Simulation summary

## Cd2SnPbP4 (I-4, tetragonal)
PET-MAD-S 1.6 (machine-learned potential) results
bulk modulus: 59 GPa

## ScAsSe (I4/mmm, tetragonal), neutral C interstitial, pure-element reservoirs, 30-atom supercell
PET-OMat-S (machine-learned potential) results
formation energy: 3.8 eV

## NbMo3S4Se4 (P-6m2, hexagonal), neutral Se vacancy (next to 3 Mo), simulation box of 36 atoms
PBEsol+DMFT results
largest lasting moment of a d shell in the paramagnet: 0.224 μB
largest instantaneous moment of a d shell: 1.787 μB

## Hf2Zr3C2N3 (Cm, monoclinic), neutral N self-interstitial, simulation box of 30 atoms
r²SCAN-L results
density of states within about 0.4 eV of the Fermi level: 0.254 states/eV per atom

## ZnInAsSe (R3m), (11-20) surface, 4.2 Å film
PET-MAD-S 1.6+D3(BJ) (machine-learned potential) results
surface energy: 0.5 J/m2

## Si4Se3S (C2)
HSE06 results
remark: doubtful: it includes the strain energy of another functional's geometry
energy of mixing from SiS and SiSe in the C2/m structure: 0.211 meV/atom

## Sc5RhAu4 (P4/mmm, tetragonal), (110) surface, t_film = 4.7 Å
PBEsol results
density of states within about 0.2 eV of the Fermi level: 0.933 states/eV per atom

## zirconium trisulfide, nanosheet
HSEsol results
ionization energy: 6.7 eV

## Fe3Pt2Ni3 (P4mm, tetragonal)
PBEsol results
density of states within about 0.4 eV of the Fermi level: 1.018 states/eV per atom
spin polarisation near the Fermi level: -36.35 %
largest spin moment on one atom: 2.884 μB

## SrB2S4 (Cc, monoclinic), Bi incorporated on the S sublattice (site 2 of 4), 1-in-24 replacement
PBEsol results
substitution energy: 3.7 eV

## RbAg2PS2Se2 (C2), neutral S vacancy, 32-atom cell
mTASK results
calculated widest gap near the Fermi level: 2.038 eV
calculated gap between filled and empty levels: 2.038 eV

## La2Zn3GaGe4 (C222, orthorhombic), Sr incorporated on the La sublattice, 1-in-6 replacement
PBEsol results
density of states within about 0.4 eV of the Fermi level: 0.325 states/eV per atom

## At2Br, nanosheet
HSE12s results
remark: doubtful: it relaxed to a cell whose proportions differ from the given one's by over 8%
electron affinity: 4.5 eV

## zinc hexafluorotitanate (Fm-3m, cubic)
r2SCAN results
lattice constant a: 7.766 Å

## YCoC (P42/mmc), N substituting for C, 1 in 8
r2SCAN results
lattice constant a: 3.636 Å
lattice constant c: 6.867 Å
mean distance from the doped site to its 2 nearest neighbours: 1.837 Å
change in volume per atom: -0.521 %

## Ta2Ni3Zn (P63/mmc, hexagonal)
PBEsol results
volume: 13 Å³/atom